* TaW3Si8 in Pmmm: PBE electronic DOS in a window of about ±0.4 eV centered on the Fermi energy 0.214 states/eV per atom
* tetragonal O2 V1 in I4/m, P = 15 GPa: LAK electronic DOS in a window of about ±0.4 eV centered on the Fermi energy 0.340 states/eV per atom, spin polarisation of the electronic states near the Fermi level 99.90 %, max. atomic spin moment ms 1.067 μB
* Sb4SeS in P-3m1, on the lattice of Bi4SeS: optB88-vdW (remark: doubtful) electronic DOS in a window of about ±0.4 eV centered on the Fermi energy 0.482 states/eV per atom
* Mn4Ni3Pd in Im-3m, at 8 GPa: PBE electronic DOS in a window of about ±0.4 eV centered on the Fermi energy 0.707 states/eV per atom, max. atomic spin moment ms 3.693 μB
* trigonal C2 Ge1 Ta1 in P3m1, 38% unlike-species pairs, P3m1 ordering: PBE electronic DOS in a window of about ±0.4 eV centered on the Fermi energy 0.284 states/eV per atom
* trigonal ordered PtS0.2SeTe0.8 in P3m1, -3% isotropic strain within the (0001) plane: PBE+D3(BJ) electronic DOS in a window of about ±0.4 eV centered on the Fermi energy 0.339 states/eV per atom, strain energy 19.82 meV per atom, average in-plane normal stress (+ tensile, − compressive) -4.957 GPa
* monoclinic ordered TaWGe1.5Si2.5 in Pm, +2.4% [001] uniaxial strain: PBEsol electronic DOS in a window of about ±0.4 eV centered on the Fermi energy 0.267 states/eV per atom, strain energy 10.41 meV per atom, uniaxial tensile stress (negative in compression) 9.321 GPa
* scheelite-type KRuO4, +3% isotropic strain within the (110) plane: PBEsol (remark: doubtful: the average over energy may be far from the value at the Fermi level itself, and can even change the other way) electronic DOS in a window of about ±0.4 eV centered on the Fermi energy 0.540 states/eV per atom, spin polarisation of the electronic states near the Fermi level 55.77 %
* monoclinic Hf1 O4 W1 in Pc, -1.6% isotropic strain within the (010) plane: PBE electronic DOS in a window of about ±0.4 eV centered on the Fermi energy 0.347 states/eV per atom, strain energy 6.587 meV per atom, average in-plane normal stress (+ tensile, − compressive) -5.645 GPa
* orthorhombic Ag3 Al4 Cu3 La2 in Amm2, +1.6% [010] uniaxial strain: PBE+D3(BJ) electronic DOS in a window of about ±0.4 eV centered on the Fermi energy 0.438 states/eV per atom
* tetragonal ordered Hg0.25Zn0.75Ba0.5Ca0.5O2 in P4/mmm: r2SCAN electronic DOS in a window of about ±0.4 eV centered on the Fermi energy 0.113 states/eV per atom
* tetragonal Co7 Fe8 Ni1 in P4/mmm: r2SCAN electronic DOS in a window of about ±0.4 eV centered on the Fermi energy 0.514 states/eV per atom, spin polarisation of the electronic states near the Fermi level -47.88 %, max. atomic spin moment ms 3.069 μB
* monoclinic Ge5 Si1 Sn6 in Cm: PBE electronic DOS in a window of about ±0.4 eV centered on the Fermi energy 0.100 states/eV per atom
* MnPt5Ni6 in P4/mmm: PBEsol electronic DOS in a window of about ±0.4 eV centered on the Fermi energy 1.456 states/eV per atom, spin polarisation of the electronic states near the Fermi level -21.48 %, max. atomic spin moment ms 3.319 μB
* cubic Ga1 Mn1 in Pm-3m, fixed MnNi cell: r2SCAN (remark: doubtful) electronic DOS in a window of about ±0.4 eV centered on the Fermi energy 0.971 states/eV per atom
* tetragonal Fe1 Ga2 Te4 in P-42m: PBEsol electronic DOS in a window of about ±0.4 eV centered on the Fermi energy 0.447 states/eV per atom, max. atomic spin moment ms 2.939 μB
* HfNb2TiSi8 in Amm2: PBEsol+SOC electronic DOS in a window of about ±0.4 eV centered on the Fermi energy 0.409 states/eV per atom
* B2 MnHg, (111) biaxial strain, ε∥ = +3%, ε⊥ = 0: LDA electronic DOS in a window of about ±0.4 eV centered on the Fermi energy 0.714 states/eV per atom, max. atomic spin moment ms 3.830 μB [experimental value: unstrained MnHg (Pm-3m): ordered moment 3.7 μB (powder, for Mn, neutron diffraction)]
* C14 TiZn2 in P63/mmc: BLYP (remark: doubtful) electronic DOS in a window of about ±0.4 eV centered on the Fermi energy 1.156 states/eV per atom
* tetragonal F1 Nb4 O5 Tl1 in P4/mmm: WC electronic DOS in a window of about ±0.4 eV centered on the Fermi energy 0.245 states/eV per atom
* trigonal C2 Ti1 W1 in P3m1: PBE electronic DOS in a window of about ±0.4 eV centered on the Fermi energy 0.523 states/eV per atom
* monoclinic As1 Nb3 P2 in Cm, 25% unlike-species pairs, Cm ordering: PBEsol electronic DOS in a window of about ±0.4 eV centered on the Fermi energy 0.268 states/eV per atom, ΔE relative to the Cm ordered structure (42% unlike pairs) -4.340 meV per atom
* rhombohedral Mn3 Ru1 S8 in R-3: PBE electronic DOS in a window of about ±0.4 eV centered on the Fermi energy 0.413 states/eV per atom, spin polarisation of the electronic states near the Fermi level -93.23 %, max. atomic spin moment ms 1.090 μB
* TiNb3Ru6Al2 in P-3m1: LAK (remark: doubtful) electronic DOS in a window of about ±0.4 eV centered on the Fermi energy 0.236 states/eV per atom